Calculated properties

When SnGa2Mg (#123) is calculated with r²SCAN (remark: metallic, and in good metals electrons carry most of the heat), the bulk over shear modulus is 5.92, the longitudinal sound speed is 3.41 km/s, the transverse sound speed is 1.27 km/s, the mean sound speed is 1.44 km/s, the Debye temperature is 156 K and the minimum lattice thermal conductivity is 0.44 W/(m K).

When Y6Rh5Cu (Cmmm) is calculated with r²SCAN (remark: metallic, and in good metals electrons carry most of the heat), the bulk over shear modulus is 3.14, the longitudinal sound speed is 4.48 km/s, the transverse sound speed is 2.12 km/s, the mean sound speed is 2.38 km/s, the Debye temperature is 261 K and the minimum lattice thermal conductivity is 0.66 W/(m K).